Within DFT-r2SCAN, the 193Ir Mössbauer parameters of Ga8IrLa2 (P4/mmm) is found to have an iridium quadrupole splitting Δ of -0.45 mm/s, an EFG Vzz (Ir) of -2.94 ×10²¹ V/m² and an asymmetry parameter of the electric field gradient at Ir of 0.00.
The 197Au Mössbauer parameters of AuIrZr2 (P4/mmm) was studied in DFT-r2SCAN, where its gold quadrupole splitting Δ equals -0.74 mm/s, its EFG Vzz (Au) equals -6.95 ×10²¹ V/m² and its asymmetry parameter of the electric field gradient at Au equals 0.00.
Within r2SCAN+rVV10, the 197Au Mössbauer parameters of TaAuRb2S4 (Fddd) is found to have a gold quadrupole splitting Δ of -1.65 mm/s, an EFG Vzz (Au) of -15.4 ×10²¹ V/m² and an asymmetry parameter of the electric field gradient at Au of 0.21.
Within DFT-r2SCAN, the 197Au Mössbauer parameters of AuFe2V2 (P4/mbm) is found to have a gold quadrupole splitting Δ of 1.78 mm/s, an EFG Vzz (Au) of 16.8 ×10²¹ V/m² and an asymmetry parameter of the electric field gradient at Au of 0.00.
Within DFT-r2SCAN, the 197Au Mössbauer parameters of Zn6AuCu3 (P21/m) is found to have a gold quadrupole splitting Δ of -0.35 mm/s, an EFG Vzz (Au) of -2.98 ×10²¹ V/m² and an asymmetry parameter of the electric field gradient at Au of 0.84.
Within DFT-r2SCAN, the 197Au Mössbauer spectrum of BaPt3Au2 (P6/mmm) is found to have a gold quadrupole splitting Δ of -3.41 mm/s, an EFG Vzz (Au) of -32.2 ×10²¹ V/m² and an asymmetry parameter of the electric field gradient at Au of 0.00.
Within DFT-r2SCAN, the 193Ir Mössbauer parameters of IrZrAs (Imm2) is found to have an iridium quadrupole splitting Δ of 1.63 mm/s, an EFG Vzz (Ir) of 10.5 ×10²¹ V/m² and an asymmetry parameter of the electric field gradient at Ir of 0.27.
The 193Ir Mössbauer parameters of AuIr2Y6Te3 (C2/m) was studied in r2SCAN+rVV10, where its iridium quadrupole splitting Δ equals 1.14 mm/s, its EFG Vzz (Ir) equals 7.38 ×10²¹ V/m² and its asymmetry parameter of the electric field gradient at Ir equals 0.11.
The 197Au Mössbauer parameters of Ga2ZnAuY (I-4m2) was studied in DFT-r2SCAN, where its gold quadrupole splitting Δ equals -0.90 mm/s, its EFG Vzz (Au) equals -8.44 ×10²¹ V/m² and its asymmetry parameter of the electric field gradient at Au equals 0.00.
The 197Au Mössbauer parameters of AuSr2Ba2 (P4/mmm) was studied in DFT-r2SCAN, where its gold quadrupole splitting Δ equals 0.96 mm/s, its EFG Vzz (Au) equals 9.00 ×10²¹ V/m² and its asymmetry parameter of the electric field gradient at Au equals 0.00.
Within DFT-r2SCAN, the 197Au Mössbauer parameters of Sn2AuPd3 (P-3m1) is found to have a gold quadrupole splitting Δ of -0.85 mm/s, an EFG Vzz (Au) of -7.97 ×10²¹ V/m² and an asymmetry parameter of the electric field gradient at Au of 0.00.
Within r2SCAN+rVV10, the 197Au Mössbauer parameters of AuYSrTe2Se (Cmcm) is found to have a gold quadrupole splitting Δ of -0.62 mm/s, an EFG Vzz (Au) of -5.39 ×10²¹ V/m² and an asymmetry parameter of the electric field gradient at Au of 0.71.